Simulation summary

formula; symmetry; theory; remark; result
CaZrNi2As2; P6_3/mmc; r2SCAN; metallic, and in good metals electrons carry most of the heat; "electronic heat conductivity λe at 300 K by the Wiedemann–Franz–Lorenz law 20 W/m·K; Pugh ratio (K/G) 2.04; longitudinal acoustic velocity 5.36 km s⁻¹; transverse sound velocity 2.92 km s⁻¹; mean sound speed 3.26 km s⁻¹; Debye characteristic temperature 373 K; κL,min 0.92 W/m·K"
CrFeCo2; P4/mmm; r2SCAN; -; "C_abs/V of a small sphere in water (400–700 nm) 8.3 μm²/μm³; C_abs/V of a small sphere in water (700–1350 nm) 2.4 μm²/μm³"